First-principles data

## a shorted capacitor of wurtzite GaN (0001) between Ta-ended TaN(111) electrodes, 8 cation planes thick, rock-salt TaN strained to fit the film, single domain, at the interface that the polarization points toward
r²SCAN+rVV10 results
remark: not checked against measurements; an interface reacted; the film reconstructed here
areal density of contacts from the film's N to the electrode's Ta: 34.2 per nm²
shortest length of contacts from the film's N to the electrode's Ta: 2.13 Å
mean length of contacts from the film's N to the electrode's Ta: 2.13 Å